Task: estimate the r²SCAN result for Rb2Sn(CO3)2 (R-3m).
Answer: D_calc 3.94 g/cm³ and atomisation energy per atom 4.99 eV atom⁻¹

Q: What does r²SCAN give for LiCoF4 (lithium cobalt fluoride) (P2_1/c)?
A: The D_calc is 3.69 g/cm³, the E_compound − E_competing phases is -22 meV per atom and the atomisation energy per atom is 4.17 eV atom⁻¹.

Task: estimate the r2SCAN+D4 result for CuTaS3 (copper tantalum sulfide) (Pnma).
Answer: D_calc 5.52 g/cm³ and E_compound − E_competing phases 46 meV per atom

Q: What does r2SCAN+rVV10 give for CdV2O6 (Cm)?
A: The D_calc is 4.84 g/cm³, the E_compound − E_competing phases is 61 meV per atom and the atomisation energy per atom is 5.42 eV atom⁻¹.
In experiments on CdV2O6 (C2/m), the density is 4280 kg/m³.

Task: estimate the GGA-PBEsol result for intermetallic Y2Fe3Co (P6_3/mmc).
Answer: D_calc 7.37 g/cm³ and DOS at E_F 0.80 per eV per atom

Q: What does r2SCAN+rVV10 give for In2Te3 (Imm2)?
A: The D_calc is 5.64 g/cm³, the E_compound − E_competing phases is 2 meV per atom and the atomisation energy per atom is 2.97 eV atom⁻¹.
When In2Te3 (F-43m) is measured, the density is 5.8 g/cm³ and the cohesive energy is 2.72 eV per atom (heats of formation).

Q: What does r2SCAN+rVV10 give for Cs2Na2SiSe4 (Ibam)?
A: The D_calc is 3.78 g/cm³, the E_compound − E_competing phases is -4 meV per atom and the atomisation energy per atom is 3.39 eV atom⁻¹.

Task: estimate the r²SCAN result for intermetallic Rb2In3 (I4/mmm).
Answer: D_calc 4.49 g/cm³, E_compound − E_competing phases -11 meV per atom and atomisation energy per atom 2.01 eV atom⁻¹

Q: What does r²SCAN give for Li2CuNi2O5 (lithium copper nickel oxide) (Cm)?
A: The D_calc is 5.42 g/cm³, the E_compound − E_competing phases is 17 meV per atom and the atomisation energy per atom is 4.44 eV atom⁻¹.

Task: estimate the GGA-PBE result for TaFe3B2 (tantalum iron boride) (P6/mmm).
Answer: D_calc 10.24 g/cm³, E_compound − E_competing phases 104 meV per atom, atomisation energy per atom 6.26 eV atom⁻¹ and DOS at E_F 0.71 per eV per atom

Task: estimate the r2SCAN+rVV10 result for FeHfTe (P-3m1).
Answer: D_calc 8.55 g/cm³, E_compound − E_competing phases 207 meV per atom, atomisation energy per atom 5.12 eV atom⁻¹ and DOS at E_F 0.31 per eV per atom

Q: What does GGA-PBE give for intermetallic YRh3 (R-3m)?
A: The D_calc is 9.46 g/cm³, the E_compound − E_competing phases is 6 meV per atom, the atomisation energy per atom is 5.90 eV atom⁻¹ and the DOS at E_F is 1.02 per eV per atom.